DFT results

formula & space group & case & measured & functional & remark & ionization energy [eV] \\
\hline
monoclinic InGaAlP$_3$ (indium gallium aluminum phosphide) & Cm, #8 & (010) surface, 8.0 Å film & - & revPBE & - & 5.42 \\
rhombohedral KYS$_2$ (potassium yttrium sulfide) & R-3m, #166 & (11-20) surface, 6.1 Å film & - & r2SCAN+D3(BJ) & - & 4.45 \\
(001) diamond-cubic Ge surface & Fd-3m, #227 & 5.8 Å film, hydrogen-capped & - & PBEsol & - & 5.10 \\
(10-10) wurtzite BeO surface & - & 7.0 Å film & - & PBE & - & 7.03 \\
In2SbBi & - & (11-20) film, about 7 Å thick ({110} on the underlying cubic axes) & - & LDA & - & 4.63 \\
SnO2 & P3221 & (0001) surface, 10.4 Å film & SnO2 (P42/mnm): ionisation energy 8.6 eV & PBEsol & - & 7.34 \\
(11-20) rhombohedral InGaSbAs surface & R3m, #160 & 6.5 Å film & - & PBEsol & - & 4.77 \\
ordered Mg$_{0.5}$Zn$_{0.5}$Cl$_2$ & - & free-standing 2D crystal & - & PBEsol & - & 7.95 \\
I-Cu$_2$WS$_4$ & - & free-standing 2D crystal, 2 layers & - & LDA & - & 5.87 \\
ordered GeS$_{0.25}$Se$_{0.75}$ & - & $\mathrm{V_{Se}}^{0}$ center (site 2 of 3) in a sheet, 32-atom cell & - & LDA & doubtful: the k-points may have missed a band edge, or a crossing of bands & 4.56 \\
cubic RbF (rubidium fluoride) & Fm-3m, #225 & (001) surface, 16.4 Å film & - & LDA & - & 6.07 \\
Mg2SSe & R-3m & (11-20) surface, 9.4 Å film & - & HSE03 & - & 5.30 \\
trigonal BeCl$_2$ (beryllium chloride) & P-3m1, #164 & free-standing 2D crystal, 3 layers & - & LDA & - & 7.76 \\
(11-20) rhombohedral ordered Cd$_{0.5}$Zn$_{0.5}$Se surface & R3m, #160 & 4.1 Å film & - & HSE06@PBE & - & 6.40 \\
zinc-blende CdTe & F-43m & (110) surface, 13.6 Å film & ionisation energy 5.78 eV ((110) face, photothreshold) & r2SCAN & - & 5.54 \\
(110) c-BP surface & - & 9.6 Å film & - & PBEsol & - & 5.57 \\